Calculated properties

Task: estimate the PBEsol on HSE06 geometries result for a Si dangling bond (backed by three Si, a model of the Pb1 centre) (charge -1; 0.5 Å into the Si from the interface; nearest its centre are Si at 0.0 Å, Si at 2.4 Å and Si at 2.4 Å) in a stack of SiO2 on Si(001) (model 4) (remark: atoms' shifts narrowly missed their lab check; one small model of the interface).
Answer: defect-induced initial-state Si 2p core-level shift for one atom 0.0 Å from the defect center -1.07 eV, defect-induced ΔEB(Si 2p) (initial state, one atom 2.4 Å from the defect center, lower of 2 distinct values there) -0.56 eV, defect-induced ΔEB(Si 2p) (initial state, averaged over 2 atoms 2.4 Å from the defect center, higher of 2 distinct values there) -0.46 eV, defect-induced initial-state O 1s core-level shift for one atom 3.2 Å from the defect center -0.33 eV, defect-induced initial-state O 1s core-level shift for one atom 3.4 Å from the defect center -0.47 eV and initial-state O 1s core-level shift (CLS) in binding energy due to the defect for a single atom at 3.5 Å from its centre (3rd highest in value of 3 inequivalent sites there) -0.58 eV